Simulation summary

Within DFT-LDA, a two-dimensional crystal of Cd₂Cl₆Hg in C2/m, monoclinic (2-layer) is found to have a cleaving energy of 0.15 J/m².

A sheet of Hf2ZrS6 in C2/m (1 layer) was studied in MACE-MPA-0+D3(BJ) (machine-learned potential), where its cleaving energy equals 0.41 J/m².